Simulation summary

1. amorphous InGaZnO4, Zn atom (with a share of the trapped electrons; neighbours O at 1.96, 1.97 and 1.97 Å; nearest metal In at 2.73 Å; 2.45 Å from the defect) at interstitial H (charge -1; as a hydroxyl; nearest metals Zn at 2.4 Å, Zn at 2.6 Å, In at 2.8 Å, In at 2.8 Å and In at 2.9 Å): LAK ΔSCF on r2SCAN geometries (remark: not checked against measurements; a learned potential made the glass; it may ionize in a larger cell; metals trap two of the electrons, and in HSE06 such forms are almost never as stable as charge +1; without the cell's charged background, about 0.2 eV higher per unit of positive charge) Zn 2p core-level binding energy shift relative to the Zn average in the defect-free film -0.81 eV